Calculated properties

crystal & space group & system & functional & remark & result \\
\hline
Pb2SbF & P4/mmm & on the lattice of Ba2SbF & DFT-PBE & - & N(E) within ~0.2 eV of E_F 0.302 states/eV per atom; average band velocity magnitude at E_F 4.022 10⁵ m/s \\
RuPd2Co3Si3 & Amm2 & - & DFT (r2SCAN) & - & N(E) within ~0.2 eV of E_F 0.453 states/eV per atom; spin polarization near the Fermi level -21.02 %; largest single-site spin moment (m_max) 1.433 Bohr magnetons \\
CrTaTe4 & P2/m & - & DFT (LDA) & - & N(E) within ~0.2 eV of E_F 0.454 states/eV per atom; spin polarization near the Fermi level -3.24 %; largest single-site spin moment (m_max) 2.470 Bohr magnetons \\
PtNi3GeSi3 & Pm & +2.4% uniaxial strain along [010] & DFT-PBEsol & - & N(E) within ~0.2 eV of E_F 0.293 states/eV per atom; strain energy E_s 2.887 meV atom⁻¹; σ (uniaxial, tension positive) 3.125 GPa \\
RuNiGe2 & P4/mmm & - & DFT-PBE & - & N(E) within ~0.2 eV of E_F 0.559 states/eV per atom \\
CuSiO3 & Pmn21 & at 1.5 GPa & PBE+D3(BJ) & - & N(E) within ~0.2 eV of E_F 0.367 states/eV per atom \\
monoclinic CoGe & C2/m & +1.5% shear strain between [010] and [100] & vdW-DF-cx & - & N(E) within ~0.2 eV of E_F 0.586 states/eV per atom \\
La2FeAlO6 & P4/mmm & - & DFT (LDA) & - & N(E) within ~0.2 eV of E_F 0.262 states/eV per atom; spin polarization near the Fermi level -56.73 % \\
PtNi2 & P-3m1 & - & DFT-PBE & - & N(E) within ~0.2 eV of E_F 1.521 states/eV per atom; average band velocity magnitude at E_F 2.904 10⁵ m/s; spin polarization near the Fermi level -74.11 %; largest single-site spin moment (m_max) 0.759 Bohr magnetons \\
Ti2VCN2 & P-3m1 & +0.8% uniaxial strain along [0001] & optB88-vdW & doubtful & N(E) within ~0.2 eV of E_F 0.488 states/eV per atom \\
ZrMnSi2 & Pmn21 & - & DFT (LDA) & - & N(E) within ~0.2 eV of E_F 0.478 states/eV per atom; spin polarization near the Fermi level 43.58 %; largest single-site spin moment (m_max) 0.991 Bohr magnetons \\
TiWCr2C2 & P4mm & +1.5% uniaxial strain along [110] & DFT-PBE & - & N(E) within ~0.2 eV of E_F 0.601 states/eV per atom \\